Computed values

When the reaction Ru(Me-amd)2(CO)2* → Ru(Me-amd)2(CO)* + CO* on Ru(0001) precovered with 10.1 H per nm² (1.59 nm² cell, Me-amd: N,N'-dimethylacetamidinate) is calculated with RPBE//rev-vdW-DF2 (remark: the search may have missed a lower arrangement of the layer; the reactant is unbound in this method, so this means little), the transition-state energy relative to the adsorbed reactant is 0.16 eV.
We ran r²SCAN+rVV10//rev-vdW-DF2 on the elementary step CH2* → CH* + H* at the N/Ti-terminated (100) surface of TiN (remark: the same calculation in rev-vdW-DF2 missed its lab check) and found that its transition-state energy relative to the adsorbed reactant is 1.05 eV.
When the reaction HCO* → CH* + O* on Ru/Si-terminated CsCl-type RuSi(110) is calculated with r²SCAN+rVV10//rev-vdW-DF2 (remark: the same calculation in rev-vdW-DF2 missed its lab check), the transition-state energy relative to the adsorbed reactant is 0.95 eV.
When cyclo[CH(O)CHCHCHCHCH](ad) → C6H6(ad) + O(ad) on rhodium (111) is calculated with r²SCAN+rVV10//rev-vdW-DF2 (remark: the same calculation in rev-vdW-DF2 missed its lab check; the slab's lower magnetic state isn't used), the transition-state energy relative to the adsorbed reactant is 0.70 eV.
We ran RPBE//rev-vdW-DF2 on the reaction CH3C(CH2)CH2* → tmm* + H* on Al-terminated θ-CuAl2(001) (tmm: trimethylenemethane) and found that its transition-state energy relative to the adsorbed reactant is 0.96 eV.
We ran optB88-vdW//rev-vdW-DF2 on the reaction HCHO* → CH2* + O* on Al/Co-terminated CoAl(110) (remark: the same calculation in rev-vdW-DF2 missed its lab check) and found that its transition-state energy relative to the adsorbed reactant is 0.54 eV and its transition-state energy referenced to the vapour-phase reactant is -1.10 eV.
We ran optB88-vdW//rev-vdW-DF2 on the elementary step CH3CHCHC* → CH2CHCHC* + H* at the Al/Sc-terminated (111) surface of Al3Sc (remark: the same calculation in rev-vdW-DF2 missed its lab check) and found that its transition-state energy relative to the adsorbed reactant is 0.85 eV.
We ran RPBE//rev-vdW-DF2 on the surface reaction SiH3CH3(a) → CH3(a) + SiH3(a) on (Sc,Si)-terminated ScSi(010) in the c < a < b axis convention and found that its transition-state energy relative to the adsorbed reactant is 0.61 eV and its transition-state energy referenced to the vapour-phase reactant is 0.14 eV.
We ran optB88-vdW//rev-vdW-DF2 on C2H5(ads) → CH3CH(ads) + H(ads) on the W(110) surface (remark: the same calculation in rev-vdW-DF2 missed its lab check) and found that its transition-state energy relative to the adsorbed reactant is 0.48 eV.
When the reaction C2* → 2 C* on Si-terminated NiSi2(111) is calculated with optB88-vdW//rev-vdW-DF2 (remark: the same calculation in rev-vdW-DF2 missed its lab check; the surface itself rearranges; a much lower path may exist), the transition-state energy relative to the adsorbed reactant is 2.68 eV.
When SiHCl3(ads) → SiCl3(ads) + H(ads) on the Co(0001) surface is calculated with r²SCAN+rVV10//rev-vdW-DF2 (remark: the same calculation in rev-vdW-DF2 missed its lab check; the path may rise further; it probably has a faster way to split; only an estimate, as no saddle converged; further bonds break past the saddle), the transition-state energy relative to the adsorbed reactant is 0.35 eV and the transition-state energy referenced to the vapour-phase reactant is -0.17 eV.
When the reaction Co(CH3NC(CH3)NCH2)* → Co* + CH3NC(CH3)NCH2* on Co/Si-terminated CoSi(100) precovered with 6.8 SiCl per nm² (1.17 nm² cell) is calculated with RPBE//rev-vdW-DF2 (remark: the layer has a lower arrangement that the search missed; the saddle has no imaginary mode on a rigid slab; the layer rearranges into a lower form than its reference), the transition-state energy relative to the adsorbed reactant is 0.69 eV.
We ran rev-vdW-DF2 on the reaction cyclo[CH(SiCl)CHCHCHCH]* → cyclo[CH(Si)CHCHCHCH]* + Cl* on Si/Ti-terminated C54-TiSi2(131) (axes a < b < c) (remark: this method missed its lab check; the barrier may be too low, as DFT didn't follow the whole path) and found that its transition-state energy relative to the adsorbed reactant is 0.41 eV.
We ran optB88-vdW//rev-vdW-DF2 on AlH2(CH3)(a) → AlH2(a) + CH3(a), IrAl(110), Al/Ir termination (remark: the same calculation in rev-vdW-DF2 missed its lab check; a bond is so stretched that an adsorbate may be little more than its pieces; the barrier may be far too high, as the path may not begin at the reactant's lowest pose) and found that its transition-state energy relative to the adsorbed reactant is 1.34 eV.
When Ta(CH3)2Cl(a) → Ta(CH3)Cl(a) + CH3(a) at the Al-terminated Al3Ta(110) surface is calculated with rev-vdW-DF2 (remark: this method missed its lab check; the saddle is mainly another motion than the bond's breaking), the transition-state energy relative to the adsorbed reactant is 0.57 eV.
We ran r²SCAN+rVV10//rev-vdW-DF2 on MoCl4(ads) → MoCl3(ads) + Cl(ads) on Mo(110) at a B precoverage of 23.2 nm⁻² (supercell area of 1.12 nm²) (remark: the same calculation in rev-vdW-DF2 missed its lab check on clean surfaces' barriers; an adsorbed state may be short-lived; the barrier may be too low, as DFT didn't follow the whole path) and found that its transition-state energy relative to the adsorbed reactant is 0.98 eV.
When the reaction SiH2Cl* → SiH2* + Cl* on Ir(111) is calculated with RPBE//rev-vdW-DF2 (remark: further bonds break past the saddle), the transition-state energy relative to the adsorbed reactant is 0.40 eV.
We ran optB88-vdW//rev-vdW-DF2 on CHCHCHCHC* ⟶ CHCCHCHC* + H* at the Al-terminated (110) facet of γ-phase TiAl (remark: the same calculation in rev-vdW-DF2 missed its lab check; the surface itself rearranges) and found that its transition-state energy relative to the adsorbed reactant is 1.44 eV.
We ran rev-vdW-DF2 on the reaction SiOCH3* → CH3O* + Si* on Si-terminated TaSi2(10-12) (remark: this method missed its lab check) and found that its transition-state energy relative to the adsorbed reactant is 0.76 eV.
We ran optB88-vdW//rev-vdW-DF2 on SiHCl3(ads) → SiCl3(ads) + H(ads) on the Ni(111) surface (remark: the same calculation in rev-vdW-DF2 missed its lab check; the path may rise further; it probably has a faster way to split; only an estimate, as no saddle converged; further bonds break past the saddle) and found that its transition-state energy relative to the adsorbed reactant is 0.26 eV and its transition-state energy referenced to the vapour-phase reactant is -0.30 eV.
We ran rev-vdW-DF2 on dissociation of adsorbed SiCl3 into adsorbed SiCl2 and an adsorbed Cl atom on Ni-terminated δ-Ni2Si(100) (axes b < a < c) (remark: this method missed its lab check) and found that its transition-state energy relative to the adsorbed reactant is 0.22 eV.
When Rh(CH2CHCH2)3(a) → Rh(CH2CHCH2)2(a) + CH2CHCH2(a), RhAl(110), Al/Rh termination is calculated with optB88-vdW//rev-vdW-DF2 (remark: the same calculation in rev-vdW-DF2 missed its lab check; only an estimate, as no saddle converged), the transition-state energy relative to the adsorbed reactant is 0.78 eV and the transition-state energy referenced to the vapour-phase reactant is -0.03 eV.
We ran optB88-vdW//rev-vdW-DF2 on H loss from SiH3F* to give SiH2F* and H* on the Si-terminated (10-11) facet of hexagonal-phase MoSi2 (remark: the same calculation in rev-vdW-DF2 missed its lab check; the saddle is mainly another motion than the bond's breaking) and found that its transition-state energy relative to the adsorbed reactant is 0.27 eV and its transition-state energy referenced to the vapour-phase reactant is -0.04 eV.
When Mo(NH)Cl* decomposition to Mo(NH)* + Cl* over Mo/N-terminated β-Mo2N(001) is calculated with RPBE//rev-vdW-DF2, the transition-state energy relative to the adsorbed reactant is 1.15 eV.